DFT results

When AgY₂C (R3̄m) is calculated with HISS, the average DOS within approximately ±0.2 eV of the Fermi level is 0.779 states/eV per atom and the mean Fermi velocity ⟨vF⟩ is 3.507 10⁵ m/s.
We ran MS-B86bl on gamma′-tetranickel nitride and found that its average volume per atom is 10.2 Å³/atom.
When HoBa₂SbO₆ (Fm3̄m) (-4.5% biaxial strain in the (001) plane) is calculated with r²SCAN (remark: not the ground state), the maximum atom-resolved spin moment is 3.889 Bohr magnetons and the mean biaxial stress (tension positive) is -18.24 GPa.
When AlGa₂B₂P₅ (Cm) (on the lattice of Ga2AlB2As5) is calculated with MS-PBEl, the calculated minimum direct band gap is 1.371 eV.
We ran LDA on Y₂NS (P6₃/mmc) and found that its heat of formation is -2.18 eV/atom.
When Au₃Sr₂Ge (R3̄m) (-1.5% biaxial strain in the (0001) plane) is calculated with HSE06, the lowest optical-branch frequency at the BZ center (negative for an imaginary mode) is 20.00 cm⁻¹.
We ran LDA on TlNaSeS₂ (Cc) and found that its calculated energy gap is 0.77 eV.
When Bi₂SbAsSe₂Te₄ (Pm) is calculated with LDA, the Voigt–Reuss–Hill shear modulus is 23.49 GPa, the modulus of elasticity (Hill average) is 58.54 GPa, the highest zone-center phonon frequency of the computed cell is 181.7 cm⁻¹ and the VRH Poisson's ratio is 0.246.
We ran SevenNet-0 (machine-learned potential) on AgVZr (P4/nmm) (at 2.5 GPa) and found that its average volume per atom is 18.0 Å³/atom.
When Al₂MgHf (P4/mmm) is calculated with HSE06, the average DOS within approximately ±0.2 eV of the Fermi level is 0.235 states/eV per atom, the mean Fermi velocity ⟨vF⟩ is 8.788 10⁵ m/s, the Voigt–Reuss–Hill shear modulus is 73.27 GPa, the modulus of elasticity (Hill average) is 174.4 GPa, the elastic modulus C11 is 180.5 GPa and the elastic modulus C12 is 39.17 GPa.
When Mo₂SnS₅Se (Cm) (-2% biaxial strain in the (001) plane) is calculated with rVV10, the lowest optical-branch frequency at the BZ center (negative for an imaginary mode) is 73.85 cm⁻¹.
When Pt₃Mo (R3̄m) is calculated with MACE-MPA-0 (machine-learned potential), the average volume per atom is 15.6 Å³/atom.
We ran PBEsol on AlInSc₄ (P6̄m2) (remark: without LO-TO splitting) and found that its maximum zone-center phonon frequency (no LO-TO splitting) is 285 cm⁻¹.
We ran r2SCAN+D3(BJ) on SnGe₃S₈ (C2/m) (remark: without LO-TO splitting) and found that its maximum zone-center phonon frequency (no LO-TO splitting) is 403 cm⁻¹.
When Hg₂Cu₂MgSr (P3̄m1) is calculated with HSE12s, the average volume per atom is 22.5 Å³/atom.
We ran BEEF-vdW on Ca2Cu2PAs (P-6m2) and found that its average volume per atom is 19.9 Å³/atom.
We ran GFN1-xTB (tight binding) on Ti₆SeO₅ (P6̄2m) (+2% biaxial strain in the (10-10) plane) and found that its lowest optical-branch frequency at the BZ center (negative for an imaginary mode) is -150.2 cm⁻¹.
We ran LDA on Pb₃SrS₄ (R3̄m) (+1% uniaxial strain along [1-100]) and found that its strain energy per atom is 0.482 meV atom⁻¹ and its uniaxial stress (tension positive) is 0.660 GPa.
We ran r²SCAN on In₂ScYN₄ (R3̄m) (+1.6% uniaxial strain along [0001], other dimensions held) and found that its strain energy per atom is 3.242 meV atom⁻¹ and its uniaxial stress (tension positive) is 5.431 GPa.
We ran LDA on CdSnGeZnO₄ (Pm) and found that its calculated minimum direct band gap is 1.027 eV.
When CuNiLa₂ (Amm2) is calculated with PBEsol (remark: without LO-TO splitting), the maximum zone-center phonon frequency (no LO-TO splitting) is 152 cm⁻¹.
We ran HSEsol on YLaCd₄ (F4̄3m) (on the lattice of Mg4LaY) and found that its calculated energy gap is 0.00 eV.
When Zn₂NiFe (P4/mmm) is calculated with vdW-DF, the heat of formation is -0.14 eV/atom.
When TiZr₂Se₃H₃I₃ (Cm) is calculated with LDA (remark: doubtful: it includes the strain energy of another functional's geometry), the heat of formation is -1.14 eV/atom.